compound & space group & functional & theoretical least direct gap [eV] \\
\hline
Ge$_{4}$SiS$_{6}$ & Cc, no. 9 & HSE06 & 2.33 \\